Calculations on a substitutional Se impurity complexed with a substitutional Bi impurity in elemental silicon-I (charge 0, spin 1/2, about C3v symmetry, nucleus: Si with 3 Si at 2.33 to 2.34 Å and 1 Se at 2.44 Å, with the most spin, mean of 3 alike) with HSE06 (remark: probably depends on the cell's size; the isotropic part lacks core polarization) yield a smallest-magnitude principal value of the ²⁹Si hyperfine tensor of -9.47 MHz, a ²⁹Si A-tensor principal component of second-largest magnitude of -9.62 MHz and a largest-magnitude principal value of the ²⁹Si hyperfine tensor of -44.5 MHz. Calculations on a Se-on-N substitution in β-trisilicon tetranitride (charge -2, spin 1/2, on the N site with 3 Si at a mean 1.74 Å, about C1 symmetry, nucleus: Si with 3 N at 1.79 to 1.86 Å, 1 Se at 2.36 Å and 1 Si at 2.45 Å, 2.99 Å from the atom with the most spin) with HSE06 (remark: this charge is never the stable one; the isotropic part lacks core polarization) yield a smallest-magnitude principal value of the ²⁹Si hyperfine tensor of -114 MHz, a ²⁹Si A-tensor principal component of second-largest magnitude of -118 MHz and a largest-magnitude principal value of the ²⁹Si hyperfine tensor of -146 MHz. Calculations on a Pt-on-Si substitution in 4H-carborundum (4H polytype, charge +1, spin 1/2, on the hexagonal site of Si, about Cs symmetry, nucleus: Si with 4 C at 1.87 to 1.88 Å, 3.14 Å from the atom with the most spin, mean of 2 alike) with HSE06 (remark: the isotropic part lacks core polarization) yield a smallest-magnitude principal value of the ²⁹Si hyperfine tensor of -12.8 MHz, a ²⁹Si A-tensor principal component of second-largest magnitude of -13.5 MHz and a largest-magnitude principal value of the ²⁹Si hyperfine tensor of -17.8 MHz. With HSE06, we obtain for a Ga-on-Si substitution complexed with an As-on-Si substitution in low quartz (silicon(IV) oxide) (charge +1, spin 1/2, about C1 symmetry, nucleus: Si with 4 O at 1.59 to 1.70 Å, 1.7 Å from the atom with the most spin) (remark: HSE06, which gave the structure, may spread the hole too far; the isotropic part lacks core polarization) a smallest-magnitude principal value of the ²⁹Si hyperfine tensor of 29.0 MHz, a ²⁹Si A-tensor principal component of second-largest magnitude of 30.4 MHz and a largest-magnitude principal value of the ²⁹Si hyperfine tensor of 31.7 MHz.